Calculations on In substituting for Hf near the a-HfO2/a-InGaZnO4 interface (a-HfO2 side, 1.5 Å from interface 1, site with 6 O nearest neighbors) with HISS (remark: one site in one model; includes a wider rearrangement of the stack; involves a charge at which the stack's own anions bond to each other; not converged with the cell's size; the same calculation in HSE06 missed its lab check) yield an effective U for charge state 0 of -1.45 eV.
With HSE06 ΔSCF on r²SCAN geometries, we obtain for an O atom (of a hydroxyl; neighbours In at 2.25 Å (which has 6 O), In at 2.27 Å (6 O), In at 2.28 Å (6 O); H at 0.983 Å; 0.98 Å from the defect) at interstitial H (charge +1; as a hydroxyl; nearest metals In at 2.8 Å, In at 2.9 Å, In at 2.9 Å, In at 3.0 Å and In at 3.0 Å) in amorphous multicomponent oxide with In, Ga and Zn cations in a mole ratio of 10:1:1 (remark: a learned potential made the glass; includes a lasting rearrangement of the glass; without the cell's charged background, about 0.2 eV higher per unit of positive charge) an O 1s BE shift vs. mean O BE of the defect-free film of 1.21 eV.
Calculations on the band of the scissor of CH2 bonded to three Ru (one mode per cell) at the reacting site after the step Me* → CH2* + H* (earlier: Me is adsorbed alone) on pristine Ru(0001) slab (A_cell = 1.0 nm²) with r²SCAN+rVV10 (remark: not checked against measurements; the product may have lower forms) yield a surface-normal component of the infrared intensity per cell of 4.1 km/mol.
With PW6B95-D3(BJ)//ωB97X-D3(BJ), we obtain for the gas-phase ligand exchange MoH2(EtCp)2 + Zn(C2H5)2 → MoH(C2H5)(EtCp)2 + ZnH(C2H5) (remark: not checked against measurements) a ΔH_rxn at 298 K of 43.4 kJ/mol.
Calculations on an O-vacancy defect near the SiO2/Si0.25Ge0.75(001) interface, Si0.25Ge0.75 strain-free (a-SiO2 side, 1.5 Å from interface 1, site with 2 Si nearest neighbors) with HISS (remark: one site in one model; one charge is only metastable; not converged with the cell's size; the same calculation in HSE06 missed its lab check) yield a thermodynamic charge transition level ε(+2/+1) referenced to the Si0.25Ge0.75 valence band maximum of -0.41 eV and a thermodynamic charge transition level ε(+2/0) referenced to the Si0.25Ge0.75 valence band maximum of -1.11 eV.
Calculations on gaseous Mo(SiHCl2)Cp(CO)2 with ωB97X-D3(BJ) yield a permanent electric dipole moment (μ) of 3.72 D.
With transition-state theory on RPBE//r²SCAN+rVV10, we obtain for the reaction NH3 → NH2* + H* (dissociative adsorption) on uncovered InAs(110) surface (lateral cell area of 1.57 nm²) (remark: r2SCAN+rVV10 missed its lab check on barriers) a log10 r (r in s⁻¹ per free site), from the gas phase at 1 Torr and 200 °C of -11.1, a log10 r (r in s⁻¹ per free site), from the gas phase at 1 Torr and 300 °C of -8.7, a log10 r (r in s⁻¹ per free site), from the gas phase at 1 Torr and 400 °C of -6.9, a common logarithm of the rate constant in s⁻¹ for the adsorbed reactant to cross the barrier at 100 °C of -11.5, a common logarithm of the rate constant in s⁻¹ for the adsorbed reactant to cross the barrier at 200 °C of -6.3 and a common logarithm of the rate constant in s⁻¹ for the adsorbed reactant to cross the barrier at 300 °C of -2.9.
Calculations on a surface O atom (bonded to 3 Mo, and to Hf of the adsorbate; 0.2 Å above the adsorbate-free surface's top heavy atom; one of 2 alike) beside reacted Hf(NEt2)4 (split into C12H30HfN3 (on O) and C4H10N (on Mo)) on Mo(110)-(2×1) with 0.5 ML of O in threefold hollow sites (surface coverage 0.55 nm⁻²) with r²SCAN on r²SCAN+rVV10 geometries (remark: other products may be lower) yield a Q_Bader of O (ground state) of -1.20 e and a Bader charge of O with the core hole (hole charge included) of -0.81 e.
Calculations on an extra Mg atom in borosilicate glass with four B to 15 Si (charge +2, Fermi level at mid-gap, mean over cells' lowest sites) with HSE06 on r²SCAN geometries (remark: not checked against measurements; the glass is a bond-switching model) yield a dissolution energy with respect to a free Mg atom of -1.75 eV.
Calculations on Rh diffusion by exchange with a vacancy in Os (osmium) (P63/mmc) (Os-site substitutional–vacancy pair, vacancy also on the Os site) with optB86b-vdW on r²SCAN geometries (remark: not checked against measurements) yield a migration barrier within the (001) plane of 3.07 eV, an Em (3D), upper bound of 3.22 eV, an energy of the highest solute–vacancy exchange transition state above the lowest-energy solute–vacancy pair of 2.57 eV and a solute–vacancy binding energy (positive = attractive) of 0.17 eV.
Calculations on substitutional Hg on the Sn site (Hg(Sn)) in rutile stannic oxide (charge -1, spin 1/2, about C2h symmetry, nucleus: Sn with 6 O at 2.03 to 2.08 Å, 3.72 Å from the atom with the most spin, mean of 2 alike) with r²SCAN on HSE06 geometries yield a ∫(ρ↑ − ρ↓) dV over the atom's Voronoi cell of 0.001 electrons.
With r²SCAN+rVV10, we obtain for an isolated Mo adatom at the A-type step (square microfacet) of Au(111) (remark: this method missed its lab check on metal adatoms; the adatom is metastable, as it's lower once it enters or rearranges the surface) an atomic adsorption energy at the ascending step edge, relative to the free atom (negative if bound) of -3.487 eV.
With optB86b-vdW on r²SCAN geometries, we obtain for dissolved Be in TiC (Fm-3m) (rich limits set by the pure elements or spontaneous vacancies, ignoring other compounds) (remark: not checked against measurements) an equilibrium activation energy for diffusion by the interstitial mechanism, relative to its most stable site (Ti-rich limit) of 2.39 eV and an equilibrium activation energy for diffusion by the interstitial mechanism, relative to its most stable site (C-rich limit) of 2.00 eV.
Calculations on the reaction O-H* + Si(OEt)4 → O-Si(OEt)3* + EtOH (first ligand exchange) on α-phase Al2O3(0001) surface after hydroxylation, with an areal density of bridging OH of 15.3 nm⁻² (lateral cell area of 1.37 nm²) with transition-state theory on r²SCAN+rVV10 (remark: this method missed its lab check on barriers; a lower path may exist) yield a common logarithm of the rate constant in s⁻¹ for the adsorbed reactant to cross the barrier at 100 °C of 1.1, a common logarithm of the rate constant in s⁻¹ for the adsorbed reactant to cross the barrier at 200 °C of 3.6, a common logarithm of the rate constant in s⁻¹ for the adsorbed reactant to cross the barrier at 300 °C of 5.2 and a common logarithm of the rate constant in s⁻¹ for the adsorbed reactant to cross the barrier at 400 °C of 6.3.
With r²SCAN-D4/SMD//B3LYP-D4 with 12 explicit outer waters, we obtain for the aqueous equilibrium [Zn(C3H4N2)2(H2O)4]²⁺ ⇌ [Zn(C3H4N2)2(OH)(H2O)]⁺ + 2 H2O + H⁺ (ligand, in any protonation state: imidazole) (remark: the same calculation in ωB97M-V/SMD missed its lab check; the method's mean absolute error on like measurements is 2.6 log units) an acid ionization constant (pK_a) at 25 °C of 4.8.
With RPBE//r²SCAN+rVV10, we obtain for the reaction O-H* + ZnCl2 → O-ZnCl* + HCl (first ligand exchange) on hydroxylated β-Ga2O3(010), with 5.8 terminal OH and 5.8 bridging OH per nm² (1.37 nm² cell) (remark: r2SCAN+rVV10 missed its lab check on barriers; a higher saddle may lie on the way; a lower path may exist; the saddle covers only a later part of the step; the saddle covers only part of the step) an activation energy of the reverse reaction starting from the adsorbed products of 1.15 eV.
With r²SCAN on HSE06 geometries, we obtain for Co on Y's site in cubic Y2O3 (Ia-3) (charge -2, spin 1, on the Y site with 6 O at a mean 2.28 Å, about C1 symmetry, nucleus: O with 3 Y at 2.16 to 2.23 Å, 2.86 Å from the atom with the most spin) a ¹⁷O quadrupolar coupling constant CQ of -0.75 MHz and a ∫(ρ↑ − ρ↓) dV over the atom's Voronoi cell of 0.017 electrons.
Calculations on AlN (P63mc) with O on 1.39% of the N sites (6.7×10²⁰ cm⁻³) (periodic array of neutral dopants, at the undoped r2SCAN lattice, no spin-orbit coupling) with r²SCAN (remark: not checked against measurements; the Fermi level is uncertain; the sampled k-points may miss some valleys) yield an εF − εc of 0.726 eV.
With r²SCAN + T-matrix and Boltzmann transport, we obtain for substitutional W on the Ge site (W(Ge)) in rutile germanium oxide (defects of charge +2 at 1 × 10²⁰ cm⁻³, no scattering by free electrons or holes) (remark: this method missed its lab check on dopants that give free carriers) a mean phonon-defect scattering rate at 1.5 THz (mass perturbation only) of 0.46 ns⁻¹, a mean phonon-defect scattering rate at 2 THz (mass perturbation only) of 1.8 ns⁻¹, a mean phonon-defect scattering rate at 3 THz (mass perturbation only) of 22 ns⁻¹, a mean phonon-defect scattering rate at 4 THz (mass perturbation only) of 130 ns⁻¹, a mean phonon-defect scattering rate at 6 THz (mass perturbation only) of 46 ns⁻¹ and a mean phonon-defect scattering rate at 8 THz (mass perturbation only) of 31 ns⁻¹.
With HSE06, we obtain for substitutional Te on the O site (Te(O)) in bixbyite indium sesquioxide (Ia-3) (net magnetization 0 μB (q = +6), 1 μB (q = +5), metastable geometry for q = +6) (remark: it has rearranged away from the named sites; a lower state was found; one charge is never the lowest (negative U); an unsure charge correction; one vibration describes it poorly; the host also self-traps holes; such barriers missed their lab check, and real ones can be far lower) a classical hole capture barrier at charge +5 from the configuration coordinate diagram of 0.03 eV.
Calculations on the reaction MoF6* → MoF5* + F* on Si-terminated tetragonal MoSi2(112) precovered with 6.5 CH3 per nm² (1.24 nm² cell) with optB88-vdW//rev-vdW-DF2 (remark: the same calculation in rev-vdW-DF2 missed its lab check on clean surfaces' barriers; the surface itself rearranges; the layer rearranges into a higher form than its reference, and a lower one may exist; the layer has a lower arrangement that the search missed; the saddle has no imaginary mode on a rigid slab; may include a further rebuilding of the surface; the saddle is mainly another motion than the bond's breaking) yield an activation energy (Ea) relative to the adsorbed reactant state of 0.49 eV.
Calculations on R3m InGaZnO4 with Ta substituted for 4% of the Ga atoms (4.9×10²⁰ cm⁻³) (host crystal with unmixed Ga and Zn layers at its undoped r2SCAN lattice constants, regularly spaced neutral dopants, without spin-orbit effects) with LAK on r²SCAN geometries (remark: not checked against measurements) yield a band velocity renormalization v/v_undoped at the Fermi surface (corrected for Brillouin-zone folding) of 0.99, a spectral weight of the unfolded band at the Fermi surface of 98 %, a Ta band character at EF of 0.5 % and a projected weight of the undoped band on the atom to be replaced, at the Fermi surface of 0.6 %.
With rev-vdW-DF2, we obtain for H loss from SiH3CH3* to give SiH2CH3* and H* on the Si-terminated (10-12) facet of TaSi2 already carrying 7.9 Br adatoms per nm² (lateral cell area: 1.53 nm²) (remark: not checked against measurements; the surface itself rearranges; an adsorbed state may be short-lived; the layer rearranges into a higher form than its reference, and a lower one may exist; the layer has a lower arrangement that the search missed; may include a further rebuilding of the surface) a reaction energy E_rxn, non-interacting separate adsorbates of 0.31 eV.
Calculations on an O atom (bonded to 3 Ga; 2.30 Å from the defect) at an O vacancy (charge 0; the missing O was bonded to 3 Ga; nearest metals Ga at 1.5 Å, Ga at 1.6 Å, Ga at 2.3 Å, Ga at 3.4 Å and Ga at 3.4 Å) in amorphous oxide of Ga and Zn in the atomic ratio 5:1 with HSE06 on r²SCAN geometries (remark: such values missed their lab check; a learned potential made the glass) yield a C_Q(¹⁷O) of 4.99 MHz.
Calculations on the reaction NH* → H* + N* on Al/Cu-terminated η2-CuAl(001) (axes b < c < a) with RPBE//rev-vdW-DF2 (remark: not checked against measurements) yield a reaction energy E_rxn, non-interacting separate adsorbates of 0.62 eV.
With LDA, we obtain for a bilayer of α-In2Se3-type Al2Se3 (fourfold side up) on α-In2Se3-type Al2Se3 (fourfold side down) in AbBcA AcBbA stacking (sites lettered from the bottom, anions in capitals) (remark: not checked against measurements) a relative energy ΔE (reference: AbBcA BaCcB stacking) of 58.06 meV per unit cell and an interlayer spacing d (between the facing atomic planes) of 3.835 Å.
With r²SCAN, we obtain for an In atom (bonded to 5 O; 3.53 Å from the defect) at an O vacancy holding two H (charge +2; as one H on metal and a hydroxyl; the missing O was bonded to 3 Ga; nearest metals Ga at 1.8 Å, Ga at 2.1 Å, Ga at 2.1 Å, Ga at 3.1 Å and Ga at 3.6 Å) in amorphous oxide of In and Ga in the atomic ratio 1:5 (remark: such values missed their lab check, which had only other elements; a learned potential made the glass; the sign means little, as η is near 1) a nuclear quadrupole interaction constant C_Q(¹¹⁵In) of 274 MHz and an electric-field-gradient (EFG) asymmetry η of 0.93.
Calculations on the polar Pca2₁ phase of HfO2 with 6.25 cat.% Y and 6.25 cat.% Nb ((001) thin film, in-plane biaxial strain -2%, one Hf28Y2Nb2O64 quasirandom supercell, homogeneous ferroelectric switching along the Pbcm path in which O²⁻ penetrates the cation planes) with r²SCAN (remark: the same calculation in r2SCAN+rVV10 missed its lab check; real films switch at far lower fields) yield a forward-switching intrinsic Ec, from the steepest gradient of the energy–polarization path of 20.8 MV/cm and an intrinsic coercive field from the maximum slope of the switching path, backward of 21.3 MV/cm.
Calculations on the gas-phase abstraction Pt(CH3)2(cod) + NH2 → Pt(CH2)(CH3)(cod) + NH3 (cod: 1,5-cyclooctadiene) with PBE0-D3(BJ)//ωB97X-D3(BJ) (remark: the same calculation in ωB97M-V missed its lab check on transition metals' reaction enthalpies) yield a ΔH_rxn at 298 K of -44.4 kJ/mol.
With HSE06, we obtain for substitutional Mn on the Hf site (Mn(Hf)) in hafnon (hafnium orthosilicate) (charge +1, spin 2, about Cs symmetry, nucleus: Hf with 8 O at 2.06 to 2.38 Å, 3.9 Å from the atom with the most spin) (remark: hardly checked against measurements for such a metal; the ground state is unsure; the isotropic part lacks core polarization) a ¹⁷⁷Hf A-tensor eigenvalue of smallest magnitude of -3.28 MHz, a ¹⁷⁷Hf HFC principal value Aii (second largest in magnitude) of -3.29 MHz and a ¹⁷⁷Hf principal hyperfine coupling constant (largest in magnitude) of -3.45 MHz.
With r²SCAN+rVV10//rev-vdW-DF2, we obtain for the reaction Rh(MeCp)(chd)* → Rh(MeCp)* + chd* on Rh(111) precovered with 7.6 O per nm² (1.57 nm² cell, chd: 1,3-cyclohexadiene) (remark: the same calculation in rev-vdW-DF2 missed its lab check on clean surfaces' barriers; the layer has a lower arrangement that the search missed; the search may have missed a lower arrangement of the layer; DFT didn't follow the whole path; the slab's lower magnetic state isn't used; it binds differently on the clean surface; the clean surface's value is doubtful) a ΔΔE_TS (covered − clean, each vs. gas phase) of 0.02 eV.
Calculations on the gas-phase protolysis MoCp2Cl2 + HI → MoCp2ClI + HCl with transition-state theory with Eckart tunneling on PBE0-D3(BJ)//ωB97X-D3(BJ) (remark: the same calculation in ωB97M-V missed its lab check on rates; spin-contaminated) yield a log10 of the high-pressure-limit rate constant (cm³ molecule⁻¹ s⁻¹) at 100 °C of -21.6, a log10 of the high-pressure-limit rate constant (cm³ molecule⁻¹ s⁻¹) at 200 °C of -20.0, a log10 of the high-pressure-limit rate constant (cm³ molecule⁻¹ s⁻¹) at 300 °C of -18.9 and a log10 of the high-pressure-limit rate constant (cm³ molecule⁻¹ s⁻¹) at 400 °C of -18.1.